Within TASK, V₂CrIr₉ (P4/mmm) is found to have a near-Fermi-level density of states (DOS, window half-width ≈ 0.4 eV) of 0.667 states/eV per atom, a spin polarization near the Fermi level of 31.23 % and a highest spin magnetic moment among all atomic sites of 3.109 μ_B. PbTl₂Se₂O₈ (R3̄m) was studied in PBEsol, where its effective mass of electrons equals 0.60 m₀. Ti2Fe2Rh2GaAl (P-4m2) was studied in r²SCAN, where its elastic stiffness coefficient c33 equals 379.1 GPa, its elastic stiffness coefficient c44 equals 131.3 GPa, its polycrystalline Poisson's ratio ν (Hill average) equals 0.250, its longitudinal sound velocity v_l (polycrystalline) equals 6.878 km s⁻¹, its transverse wave speed c_T in a polycrystalline solid equals 3.969 km s⁻¹ and its Debye temperature (elastic) equals 557.9 K. NaRuS₂ (P3̄m1) was studied in WC, where its near-Fermi-level density of states (DOS, window half-width ≈ 0.2 eV) equals 1.074 states/eV per atom and its Fermi velocity averaged over the Fermi surface equals 1.929 10⁵ m/s. Within PBEsol+D3(BJ), AgIn4AlSe8 (P-42m) (remark: doubtful: it includes the strain energy of another functional's geometry) is found to have a formation energy per atom of -0.4 eV per atom. Within HSE06, Pt₃Pd₄ (R3) is found to have a cell volume per atom of 15 Å³/atom. La₂Pd₂Au₃ (C2/m) was studied in r²SCAN, where its d_min(Au–first shell) equals 2.800 Å and its maximum first-shell bond length around gold equals 3.304 Å. MnGeF4 (R-3m) was studied in rVV10, where its magnetic moment per atom equals 0.8 μB per atom.